## Cr2AuSbO4 [No. 143]
r2SCAN+U+rVV10 results
largest atomic moment: 2.40 μB
magnetisation: 0.00 T
size of the spin polarisation at Fermi level: 0.00 %
lead of parallel spins over the best other order: -54 meV per magnetic atom

## ZrTiO3 [Cc]
r2SCAN+U results
remark: the magnetic order is undecided
largest atomic moment: 1.19 μB
magnetisation: 0.10 T
lead of parallel spins over the best other order: -15 meV per magnetic atom

## RuBiLaO5 [No. 10]
r2SCAN+rVV10 results
largest atomic moment: 0.79 μB
magnetisation: 0.00 T
lead of parallel spins over the best other order: -138 meV per magnetic atom

## Cu3NbTe4 [P3m1]
r2SCAN+rVV10 results
largest atomic moment: 1.09 μB
magnetisation: 0.00 T
size of the spin polarisation at Fermi level: 0.00 %
lead of parallel spins over the best other order: -10 meV per magnetic atom

## MnPt4Ag [P4/mmm]
r²SCAN results
largest atomic moment: 4.05 μB
magnetisation: 0.60 T
size of the spin polarisation at Fermi level: 1 %
lead of parallel spins over the best other order: 5 meV per magnetic atom

## NiSrC [No. 12]
r²SCAN results
remark: the magnetic order is undecided
largest atomic moment: 0.45 μB
magnetisation: 0.02 T
size of the spin polarisation at Fermi level: 17 %
lead of parallel spins over the best other order: 0.0 meV per magnetic atom